{"formula": "CoNi3Pt4", "sg": "P1", "xc": "r2SCAN meta-GGA", "electronic density of states near the Fermi level (within about 0.4 eV) [states/eV per atom]": 0.919, "spin polarisation in the vicinity of the Fermi level [%]": -61.25, "highest spin moment of any atom [Bohr magnetons]": 2.162, "ΔH_mix relative to NiPt (C2/m) and CoPt (C2/m) [meV per atom]": -4.741}
{"formula": "NbPdSi (110) surface", "sg": "Pnma", "case": "4.9 Å film", "xc": "r2SCAN meta-GGA", "mean nearest-neighbour (NN) spacing [Å]": 2.455, "z_max − z_min of the slab's atomic positions [Å]": 3.703, "closest atom–atom distance [Å]": 2.364}
{"formula": "Ti2Ni", "case": "(101) slab, about 14 Å thick ({310} on the underlying cubic axes)", "xc": "HSE06 hybrid DFT", "work function Φ [eV]": 3.13}
{"formula": "Sr4LiAg3Te4F4", "sg": "I-42m", "xc": "r2SCAN meta-GGA", "ΔH_mix relative to SrLiTeF (P4/nmm) and SrAgTeF (P4/nmm) [meV per atom]": -2.695}
{"formula": "LaTaN2O", "sg": "Pbcm", "case": "(010) surface, 8.4 Å film", "xc": "HSE06 hybrid DFT", "electron affinity χ [eV]": 2.91}
{"formula": "Cs4ZnAs2", "sg": "R-3m", "xc": "r2SCAN meta-GGA", "CBM effective mass [m_e]": 0.29}
{"formula": "Sc2TiGa9", "sg": "P4/mmm", "case": "Ga-site Si (site 4 of 4), 1 in 18", "xc": "rev-vdW-DF2", "electronic density of states near the Fermi level (within about 0.4 eV) [states/eV per atom]": 0.429}
{"formula": "CaPdRhGe2", "sg": "I-4m2", "case": "neutral Ca interstitial, 25-atom cell, from the pure elements", "xc": "r2SCAN meta-GGA", "remark": "doubtful", "ΔEf [eV]": 3.88}
{"formula": "Sr2FeO3", "sg": "Immm", "xc": "B3LYP", "computed widest gap in the density of states around EF [eV]": 2.076, "computed HOMO-LUMO gap [eV]": 2.076, "highest spin moment of any atom [Bohr magnetons]": 3.470, "experiment": "Sr2FeO3 (phase not stated): ordered moment = 3.1 μB (for Fe)"}
{"formula": "MnGa6", "sg": "Cmcm", "case": "neutral Mn vacancy, 28-atom cell", "xc": "GGA-PBEsol", "electronic density of states near the Fermi level (within about 0.4 eV) [states/eV per atom]": 0.420, "spin polarisation in the vicinity of the Fermi level [%]": -0.34}
{"formula": "Co3PtNi2", "sg": "I4_1/amd", "xc": "PBEsol+DMFT", "largest lasting magnetic moment of any d shell in the paramagnetic regime [Bohr magnetons]": 1.126, "largest unscreened (instantaneous) d-shell local moment [Bohr magnetons]": 1.720, "mass enhancement m*/m": 2.676}
{"formula": "ScZrS", "sg": "P4/nmm", "case": "neutral Sc-on-Zr antisite, 24-atom cell", "xc": "r2SCAN+SOC", "electronic density of states near the Fermi level (within about 0.4 eV) [states/eV per atom]": 0.704}
{"formula": "Ca2IrRhAl", "sg": "Imm2", "xc": "PBEsol+DMFT", "computed VBM–CBM gap [eV]": 0.00}
{"formula": "AgAlTe2", "sg": "I-42d", "case": "Gd substituting for Ag, 1 in 10", "xc": "r2SCAN meta-GGA", "remark": "doubtful: it includes the strain energy of another functional's geometry", "energy of substitution [eV]": 0.34}
{"formula": "Pt3In7", "sg": "Im-3m", "case": "Ti substituting for In (4-fold site), 1 in 28", "xc": "GGA-PBEsol", "electronic density of states near the Fermi level (within about 0.4 eV) [states/eV per atom]": 0.349}
{"formula": "monoclinic InTaO4", "case": "O-site Si (next to 1 In and 2 Ta), 1 in 16", "xc": "BLYP", "energy of substitution [eV]": 6.97}
{"formula": "Y3Sn7", "sg": "Cmmm", "case": "neutral Sn vacancy (site 2 of 4), 30-atom cell", "xc": "r2SCAN meta-GGA", "electronic density of states near the Fermi level (within about 0.4 eV) [states/eV per atom]": 0.425}
{"formula": "Be3CdZn3S7", "sg": "R3m", "case": "neutral Zn vacancy (site 2 of 3), 42-atom cell, from the pure elements", "xc": "SevenNet-l3i5 (machine-learned potential)", "ΔEf [eV]": 3.95}
{"formula": "LiMnO2", "sg": "Fddd", "case": "Zn substituting for Li, 1 in 8", "xc": "HSE06 hybrid DFT", "computed widest gap in the density of states around EF [eV]": 2.159, "computed HOMO-LUMO gap [eV]": 2.159, "total spin magnetic moment of the cell [Bohr magnetons]": 1, "highest spin moment of any atom [Bohr magnetons]": 4.303}
{"formula": "Nb5Bi", "sg": "Cmmm", "case": "(100) surface, 4.6 Å film", "xc": "HSE06 hybrid DFT", "work function Φ [eV]": 4.33}
{"formula": "ordered Sb2S0.5Te2.5", "sg": "C2/m", "xc": "rSCAN", "remark": "doubtful: the gap is so narrow that the bands may be crossed or inverted", "computed direct band gap [eV]": 0.099}
{"formula": "La2Pd6B", "sg": "R-3m", "case": "B-site P, 1 in 4", "xc": "GGA-PBEsol", "energy of substitution [eV]": -1.08}
{"formula": "Y4PdNi", "sg": "C2/c", "xc": "r2SCAN+rVV10", "volume per atom [Å³/atom]": 25.2}
{"formula": "LaScTl2Se4", "sg": "P2/m", "case": "neutral La-on-Tl antisite (site 1 of 2), 32-atom cell", "xc": "GGA-PBEsol", "remark": "doubtful", "total spin magnetic moment of the cell [Bohr magnetons]": 0.479, "highest spin moment of any atom [Bohr magnetons]": 0.069}